{"formula": "amorphous InGaZnO4", "case": "O atom (neighbours In at 2.09 Å (which has 5 O), In at 2.10 Å (5 O), In at 2.14 Å (5 O); 2.63 Å from the defect) at an O vacancy (charge +2; the missing O was bonded to 2 In and 2 Zn; nearest metals Zn at 2.2 Å, In at 2.4 Å, In at 2.4 Å, Ga at 3.0 Å and Zn at 3.5 Å)", "xc": "r²SCAN", "remark": "not checked against measurements; a learned potential made the glass; includes a lasting rearrangement of the glass; without the cell's charged background, about 0.2 eV higher per unit of positive charge; with the core hole its sign may differ", "initial-state O 1s core-level binding energy shift relative to the O average in the defect-free film [eV]": 0.34, "initial-state oxygen 1s core-electron binding energy minus that of the same atom without the defect [eV]": 0.58}